InN (indium nitride) (space group P-6m2) / OFR2 / mean density of states in a window of roughly ±0.2 eV centred on EF 0.167 states/eV per atom / avg. Fermi velocity vF 3.759 10⁵ m/s
cubic titanium trialuminide, +1.5% (001) biaxial strain, out-of-plane dimension fixed / GGA-PBEsol / mean density of states in a window of roughly ±0.2 eV centred on EF 0.611 states/eV per atom / avg. Fermi velocity vF 5.100 10⁵ m/s / strain energy 5.074 meV per atom / average of the two in-plane principal stresses (tension taken as positive) 3.752 GPa
TiSnS2Se2 (space group Cm) / r2SCAN+D3(BJ) / mean density of states in a window of roughly ±0.2 eV centred on EF 0.195 states/eV per atom
CuCl2 (copper(II) chloride), sheet, uniaxial strain of +2.4% in the sheet plane, transverse to the shortest primitive vector, no Poisson relaxation / LDA / mean density of states in a window of roughly ±0.2 eV centred on EF 1.029 states/eV per atom / maximum local spin moment 0.000 μB
Ti2RuSi2 (space group P4/mbm) / r²SCAN / mean density of states in a window of roughly ±0.2 eV centred on EF 0.551 states/eV per atom
Cu4LaSi4Y (space group Cmmm) / optB88-vdW / mean density of states in a window of roughly ±0.2 eV centred on EF 0.255 states/eV per atom
GaSb2Se (space group R3m), +3.6% shear strain between [0001] and [11-20] / rev-vdW-DF2 / mean density of states in a window of roughly ±0.2 eV centred on EF 0.416 states/eV per atom / avg. Fermi velocity vF 6.469 10⁵ m/s / strain energy 0.001 meV per atom / shear component of the stress tensor 0.157 GPa
CoPd2 (space group Cmcm) / GGA-PBEsol / mean density of states in a window of roughly ±0.2 eV centred on EF 1.101 states/eV per atom / spin polarization around the Fermi energy -70.58 % / isotropic shear modulus μ (Hill approximation) 84.89 GPa / E_Hill 224.1 GPa / maximum local spin moment 2.037 μB / Poisson's ratio νH in the Hill approximation 0.320